r2SCAN+D3(BJ) gives a substitutional As impurity at the Te site (AsTe) (site 1 of 2) in Hf$_{5}$S$_{2}$Se$_{6}$Te$_{2}$ in P3m1 (1/6 substitution) a cell length a of 3.749 Å, a unit-cell parameter c of 31.35 Å, a ⟨d⟩ from the doped site to its 3 NNs of 2.678 Å and a relative change in mean atomic volume of -0.872 %. v2-sregTM predicts that the PdNiCu$_{2}$(11-20) surface in R-3m (6.5 Å thick film) has an electronic density of states near the Fermi level (within about 0.2 eV) of 0.868 states/eV per atom, a spin polarization P close to the Fermi level of -42.52 % and a max. atomic spin moment m$_{s}$ of 0.650 μB. DFT (LDA) predicts that the CaTiN$_{2}$(100) surface in Pmmn (7.2 Å thick film) (remark: doubtful: it includes the strain energy of another functional's geometry) has a specific surface energy of 1.4 J m-2. DFT (r2SCAN) predicts that a substitutional Ba impurity at the La site (BaLa) in La$_{2}$ScIr$_{4}$Ga$_{3}$ in C222 (1/6 substitution) has an energy of substitution of 1.4 eV. DFT (r2SCAN) gives a neutral Mn vacancy (VMn) (site 2 of 2) in Mn$_{3}$O$_{4}$ (manganomanganic oxide) in I4$_{1}$/a (O-rich environment, 28 atoms per supercell) (remark: doubtful) an energy of formation of -1.4 eV. MS0 gives La$_{2}$Pt$_{3}$Sn in P6$_{3}$/mmc an electronic density of states near the Fermi level (within about 0.4 eV) of 0.700 states/eV per atom. AM05 predicts that a substitutional In impurity at the Sb site (InSb) in permingeatite (Cu$_{3}$SbSe$_{4}$) (1/4 substitution) has an electronic density of states near the Fermi level (within about 0.4 eV) of 0.429 states/eV per atom. hybrid DFT (HSE06) gives a substitutional P impurity at the O site (PO) in Sn$_{2}$CN$_{2}$O in Pccn (1/8 substitution) a calculated maximum bandgap in the neighbourhood of the Fermi energy of 1.926 eV and a calculated energy of the lowest unoccupied state relative to the highest occupied state of 0.000 eV. hybrid DFT (HSE06) predicts that Sr$_{5}$CaZn$_{6}$ in C2/m has an electronic density of states near the Fermi level (within about 0.4 eV) of 0.620 states/eV per atom. hybrid DFT (HSE06) predicts that a neutral Ni-on-Al antisite (site 4 of 7) in Rh3CoNi3Al7 in P1 (28-atom cell) has an electronic density of states near the Fermi level (within about 0.4 eV) of 0.319 states/eV per atom. DFT-PBEsol predicts that a substitutional Mg impurity at the Li site (MgLi) (site 2 of 2) in Li$_{2}$CaPbCl$_{6}$ in R3 (1/8 substitution) has a calculated maximum bandgap in the neighbourhood of the Fermi energy of 3.415 eV and a calculated energy of the lowest unoccupied state relative to the highest occupied state of 0.471 eV. r2SCAN+SOC predicts that the (100) surface of SrRuP in P4/nmm (8.0 Å film) has an electronic density of states near the Fermi level (within about 0.2 eV) of 0.745 states/eV per atom. DFT-PBEsol gives the (10-10) surface of PbSe in P63/mmc (10.9 Å film) an electron affinity of 4.4 eV. Experimentally, PbSe (Fm-3m) has an electron affinity of 4.2 eV. BLYP gives the La$_{2}$AuGe(110) surface in P4/mmm (10.3 Å thick film) (remark: doubtful: it includes the strain energy of another functional's geometry) a specific surface energy of 0.5 J m-2. HSEsol predicts that HfPd$_{5}$Al in P4/mmm has an electronic density of states near the Fermi level (within about 0.4 eV) of 0.147 states/eV per atom, an arithmetic mean of the Voigt and Reuss shear moduli of 76.01 GPa, a polycrystalline Young's modulus (Hill) of 199.9 GPa, a c$_{11}$ of 258.6 GPa, a c$_{12}$ of 143.9 GPa and a c$_{13}$ of 140.2 GPa. DFT (r2SCAN) gives ZrAl$_{3}$ (zirconium trialuminide) in C2/m an electronic density of states near the Fermi level (within about 0.4 eV) of 0.244 states/eV per atom. PET-OMat-S (machine-learned potential) predicts that Rb2CuAuI4Br2 in Fmmm has a mean atomic volume of 39 Å3/atom. GFN1-xTB (tight binding) predicts that Ga$_{3}$Al$_{3}$P$_{2}$As$_{4}$ in Pmm2 has a bulk elastic modulus of 64 GPa. SCAN+rVV10 gives a neutral Zn vacancy (site 3 of 3) in Sr4AuZn3 in Pmm2 (32-atom cell) an electronic density of states near the Fermi level (within about 0.4 eV) of 0.757 states/eV per atom. DFT (r2SCAN) gives CaNiO3 in I4/mcm a mean atomic volume of 10 Å3/atom. r2SCAN+rVV10 predicts that a substitutional Pb impurity at the Zr site (PbZr) in 1T-zirconium(IV) telluride in P-3m1 (25% Pb substitution) has a cell length a of 4.118 Å, a unit-cell parameter c of 6.532 Å, a ⟨d⟩ from the doped site to its 6 NNs of 3.088 Å and a relative change in mean atomic volume of 3.613 %. DFT (LDA) gives a neutral Al vacancy (VAl) (next to 4 P) in In$_{5}$Al$_{2}$N$_{2}$P$_{5}$ in Imm2 (simulation box of 28 atoms) (remark: doubtful) a net spin magnetization integrated over the cell of 0.262 μB and a max. atomic spin moment m$_{s}$ of 0.073 μB. HSEsol predicts that RbScHgBr$_{6}$ in P312 has an electron band mass of 0.68 m₀. BEEF-vdW predicts that the CoCuInBi(110) surface in Pmc2$_{1}$ (12.9 Å thick film) (remark: doubtful: it includes the strain energy of another functional's geometry) has a specific surface energy of 0.7 J m-2. WC gives the Ba$_{3}$Lu$_{2}$O$_{6}$(101) surface in I4/mmm (4.2 Å thick film) a calculated band gap E$_{g}$ of 3.3 eV. DFT-PBEsol gives Nb$_{3}$Mo$_{9}$Al$_{4}$ in P-4m2 an electronic density of states near the Fermi level (within about 0.4 eV) of 0.556 states/eV per atom. DFT (r2SCAN) predicts that a substitutional Fe impurity at the Ni site (FeNi) (site 2 of 2) in RhNi$_{4}$Cu$_{15}$ in P4/mmm (12.5% Fe substitution) has a cell length a of 3.579 Å, a unit-cell parameter c of 17.81 Å, a ⟨d⟩ from the doped site to its 12 NNs of 2.531 Å and a relative change in mean atomic volume of 0.641 %. hybrid DFT (HSE06) gives a thin film exposing the (0001) face of Au$_{3}$Cu (~12 Å thick ({0001} of the parent hexagonal lattice), outermost Au replaced by Pd) a calculated band gap E$_{g}$ of 0.0 eV. PET-MAD-S 1.6 (machine-learned potential) predicts that the Cs$_{4}$BeP$_{2}$(11-20) surface in R-3m (9.0 Å thick film) has a specific surface energy of 0.3 J m-2. DFT-PBEsol predicts that Zr$_{4}$NiCu in P4/mcc has an electronic density of states near the Fermi level (within about 0.4 eV) of 1.162 states/eV per atom, an arithmetic mean of the Voigt and Reuss shear moduli of 23.80 GPa, a polycrystalline Young's modulus (Hill) of 67.09 GPa, a c$_{11}$ of 167.8 GPa, a c$_{12}$ of 112.7 GPa and a c$_{13}$ of 97.68 GPa. MS1 predicts that a substitutional Y impurity at the Hf site (YHf) (next to 3 S and 3 Se) in Hf$_{4}$S$_{4}$SeTe$_{3}$ in P3m1 (1/12 substitution) has an electronic density of states near the Fermi level (within about 0.4 eV) of 0.205 states/eV per atom. HISS+SOC gives the beta-silyl rubidium(001) surface (13.2 Å thick film) an electron affinity of 1.7 eV.